We ran PBEsol on the V_As (q = 0) defect (site 1 of 2) in Ga6AlP5As2 (space group #8) (42-atom supercell, referenced to the pure elements) (remark: doubtful) and found that its defect formation energy is 3.3 eV.

We ran r2SCAN+SOC on the (100) surface of Zr6B2CS3 (space group C2/m) (15.0 Å film) and found that its work function is 3.6 eV.

When Ir2In3 (space group #164) is calculated with LDA, the theoretical band gap is 0.0 eV.

We ran r2SCAN+rVV10 on TiCu2Al (space group Fm-3m) and found that its reflectance at 589 nm is 42.06 %, its refractive index at 589 nm is 2.593, its extinction coefficient at 589 nm is 2.234, its refractive index at 193 nm is 1.413 and its extinction coefficient at 193 nm is 2.743.